Computed values

Q: What does ωB97M-V//ωB97X-D3(BJ) give for anion dissociation (CoOI⁻ → CoI⁻ + O, gas phase) (remark: not checked against measurements; unsure, as CCSD(T) disagrees; a ground state's spin is unsure)?
A: The dissociation energy at 0 K is 5.34 eV.

Q: What does ωB97M-V//ωB97X-D3(BJ) give for the W(OH)2 + OH⁺ product channel in the gas-phase dissociation of W(OH)3⁺ (remark: not checked against measurements; a ground state's spin is unsure)?
A: The dissociation energy at 0 K is 10.84 eV.

Task: estimate the ωB97M-V//ωB97X-D3(BJ) result for the gas-phase dissociation GaMe2(OEt)⁻ → GaMe(OEt) + CH3⁻ (remark: not checked against measurements; the ion is at best metastable).
Answer: dissociation energy at 0 K 3.14 eV

Task: estimate the ωB97M-V//ωB97X-D3(BJ) result for the gas-phase dissociation Ti(CF3)Cl3⁺ (rearranged) → TiCl3 + CF3⁺ (remark: not checked against measurements).
Answer: dissociation energy at 0 K 0.65 eV

Task: estimate the ωB97M-V//ωB97X-D3(BJ) result for anion dissociation (RuCl2Br⁻ → RuCl2⁻ + Br, gas phase) (remark: not checked against measurements).
Answer: dissociation energy at 0 K 2.85 eV

Q: What does ωB97M-V//ωB97X-D3(BJ) give for the reaction SnHI⁺(g) → SnH⁺(g) + I(g) (remark: not checked against measurements)?
A: The dissociation energy at 0 K is 1.16 eV.

Q: What does ωB97M-V//ωB97X-D3(BJ) give for the gas-phase dissociation Ir(SiH3)(CO)4⁻ → Ir(CO)4 + SiH3⁻ (remark: not checked against measurements)?
A: The dissociation energy at 0 K is 2.43 eV.

Task: estimate the ωB97M-V//ωB97X-D3(BJ) result for the gas-phase dissociation GeHMe2Cl⁺ → GeMe2Cl + H⁺ (remark: not checked against measurements).
Answer: dissociation energy at 0 K 7.13 eV

Q: What does ωB97M-V//ωB97X-D3(BJ) give for the gas-phase dissociation In(OSiH3)⁺ → In + SiH3O⁺ (rearranged) (remark: not checked against measurements)?
A: The dissociation energy at 0 K is 1.20 eV.

Q: What does ωB97M-V//ωB97X-D3(BJ) give for anion dissociation (SOCl2⁻ → SOCl⁻ + Cl, gas phase) (remark: not checked against measurements; a ground state's spin is unsure)?
A: The dissociation energy at 0 K is 2.79 eV.

Task: estimate the ωB97M-V//ωB97X-D3(BJ) result for the gas-phase dissociation Cu(PMe3)⁺ → Cu⁺ + PMe3 (remark: not checked against measurements).
Answer: dissociation energy at 0 K 3.46 eV

Task: estimate the ωB97M-V//ωB97X-D3(BJ) result for the gas-phase dissociation Ru(allyl)Cl(CO)⁺ → RuCl(CO)⁺ + allyl (remark: not checked against measurements).
Answer: dissociation energy at 0 K 3.42 eV

Q: What does ωB97M-V//ωB97X-D3(BJ) give for the gas-phase dissociation SiCpH2⁻ (rearranged) → SiH2 + Cp⁻ (remark: not checked against measurements)?
A: The dissociation energy at 0 K is 1.79 eV.

Task: estimate the ωB97M-V//ωB97X-D3(BJ) result for the gas-phase dissociation CHF2Cl⁻ (in loosely held pieces) → CF2Cl + H⁻ (remark: not checked against measurements).
Answer: dissociation energy at 0 K 3.99 eV

Task: estimate the ωB97M-V//ωB97X-D3(BJ) result for the gas-phase dissociation HfF4(OH2)⁺ (in loosely held pieces) → HfF3(OH2)⁺ + F (remark: not checked against measurements; DFT may falsely share the charge between the ion's pieces).
Answer: dissociation energy at 0 K 1.17 eV

Q: What does ωB97M-V//ωB97X-D3(BJ) give for anion dissociation (TiOI2⁻ → TiI2⁻ + O, gas phase) (remark: not checked against measurements; unsure, as CCSD(T) disagrees; a ground state's spin is unsure)?
A: The dissociation energy at 0 K is 7.50 eV.

Task: estimate the ωB97M-V//ωB97X-D3(BJ) result for the gas-phase dissociation TeCl(NCO)⁺ → TeCl⁺ + NCO (remark: not checked against measurements).
Answer: dissociation energy at 0 K 2.66 eV

Q: What does ωB97M-V//ωB97X-D3(BJ) give for the gas-phase dissociation InMe2(OCH2CF3)⁺ → InMe2⁺ + OCH2CF3 (remark: not checked against measurements)?
A: The dissociation energy at 0 K is 0.85 eV.

Q: What does ωB97M-V//ωB97X-D3(BJ) give for the OH⁻ + Hf(OH)2 fragmentation channel of gas-phase Hf(OH)3⁻ (remark: not checked against measurements)?
A: The dissociation energy at 0 K is 4.07 eV.

Task: estimate the ωB97M-V//ωB97X-D3(BJ) result for the gas-phase fragmentation [RhH(OAc)2]⁺ → [RhH(OAc)]⁺ + OAc (remark: not checked against measurements).
Answer: dissociation energy at 0 K 3.05 eV

Q: What does ωB97M-V//ωB97X-D3(BJ) give for the gas-phase dissociation GeMe3(CF3)⁺ → GeMe2(CF3) + CH3⁺ (remark: not checked against measurements)?
A: The dissociation energy at 0 K is 3.77 eV.

Task: estimate the ωB97M-V//ωB97X-D3(BJ) result for rearranged MoO2H2⁺ → MoO2H + H⁺ (gas phase) (remark: not checked against measurements).
Answer: dissociation energy at 0 K 7.97 eV

Task: estimate the ωB97M-V//ωB97X-D3(BJ) result for the gas-phase dissociation C2H5Cl⁺ → CH3CHCl⁺ + H (parent molecule: chloroethane) (remark: not checked against measurements).
Answer: dissociation energy at 0 K 1.04 eV

Q: What does ωB97M-V//ωB97X-D3(BJ) give for the gas-phase dissociation AsH2(NMe2)⁺ → AsH2 + NMe2⁺ (remark: not checked against measurements; a ground state's spin is unsure; the ion is taken intact, though it has a lower isomer)?
A: The dissociation energy at 0 K is 3.32 eV.